Simulation summary

formula; space group; system; method; result
TaWC2; R-3m; -; PBE; "density of states within about 0.2 eV of the Fermi energy 0.367 states/eV per atom; mean carrier speed at the Fermi energy 7.584 10⁵ m/s"
NbW; Pm-3m; -; rSCAN; "density of states within about 0.2 eV of the Fermi energy 0.586 states/eV per atom; mean carrier speed at the Fermi energy 8.156 10⁵ m/s"
ZrTiN2; P-6m2; +1.5% (0001) biaxial strain, out-of-plane dimension fixed; PBEsol; "density of states within about 0.2 eV of the Fermi energy 0.271 states/eV per atom; mean carrier speed at the Fermi energy 4.159 10⁵ m/s; strain-induced change in total energy 9.215 meV per atom; average in-plane stress (tensile positive) 9.490 GPa"
GaB3N3Sb; Pmm2; at 2 GPa; rev-vdW-DF2; density of states within about 0.2 eV of the Fermi energy 0.114 states/eV per atom
Si2GeSn; P3m1; +1.6% uniaxial strain along [11-20]; LDA; density of states within about 0.2 eV of the Fermi energy 0.069 states/eV per atom
PtNiGeSi; Pm; -; SCAN; density of states within about 0.2 eV of the Fermi energy 0.322 states/eV per atom
HfFeCo3Ni3; P4mm; -; PBEsol; "density of states within about 0.2 eV of the Fermi energy 0.842 states/eV per atom; DOS spin polarization near EF -61.37 %; largest on-site spin moment 2.831 μB"
NiCoSi2; P4/mmm; constrained to the RuCoSi2 lattice; optB88-vdW; "density of states within about 0.2 eV of the Fermi energy 0.613 states/eV per atom; mean carrier speed at the Fermi energy 3.967 10⁵ m/s"